Computed values

crystal & system & method & remark & result \\
\hline
EtNH2 adsorbed on bare monoclinic ZrO2(-111) & adsorbed as the whole molecule, 0.75 per square nanometre & RPBE-D3//r²SCAN+rVV10 & - & adsorption energy (negative if bound) -1.41 eV \\
Cl* on Si-terminated tetragonal WSi$_{2}$(112) pre-covered with 4.8 CH$_{3}$ nm⁻² & A = 1.24 nm² & r²SCAN+rVV10//rev-vdW-DF2 & the same calculation in rev-vdW-DF2 missed its lab check on clean surfaces & adsorption energy E$_{ads}$ (negative = bound) -2.81 eV; adsorption energy relative to that on the clean surface (positive = destabilized) 1.12 eV \\
MoCl$_{5}$/Pd(111), clean surface & adsorbed as the whole molecule, 0.95 per square nanometre & vdW-DF2 & the same calculation in r2SCAN+rVV10 missed its lab check & adsorption energy (negative if bound) -2.17 eV \\
AlH(CH$_{3}$)$_{2}$ adsorbed on Al-terminated RuAl(100) carrying 2.5 preadsorbed C2H5C5H4 per nm² & A = 1.61 nm² & r²SCAN+rVV10//rev-vdW-DF2 & the same calculation in rev-vdW-DF2 missed its lab check on clean surfaces; the layer rearranges into a higher form than its reference, and a lower one may exist; the search may have missed a lower arrangement of the layer & adsorption energy E$_{ads}$ (negative = bound) -1.55 eV \\